Simulation summary

InGaZnO₄ with an amorphous structure, O atom (bonded to 1 In and 3 Zn; 3.06 Å from the defect) at an O vacancy (charge 0; the missing O was bonded to 3 In; nearest metals In at 1.7 Å, In at 1.8 Å, In at 2.1 Å, Zn at 3.1 Å and In at 3.2 Å) by HSE06 on r2SCAN geometries (remark: such values missed their lab check; a learned potential made the glass) → ¹⁷O quadrupole coupling constant (C_Q) -1.40 MHz